formula & method & result \\
\hline
cubic YB12(110) grown on cubic CoSi2(110) & r²SCAN+rVV10 & W_sep 3.86 J m⁻²; minimum interfacial distance 2.04 Å; work function of YB12 minus that of CoSi2 0.296 eV \\
Pnnm FeP2(101) on Fm-3m Na2S(111) & r²SCAN+rVV10 & W_sep 0.545 J m⁻²; minimum interfacial distance 2.20 Å; interface dipole Δ 2.15 eV \\